Within r2SCAN, Cs<sub>2</sub>S<sub>4</sub>SiZn (C2, No. 5) is found to have a mean atomic volume of 31 Å³ per atom.
As<sub>4</sub>BaGe<sub>2</sub>Rh<sub>2</sub> (P2/m, No. 10) (spin-unpolarized) was studied in r2SCAN, where its mean atomic volume equals 22 Å³ per atom.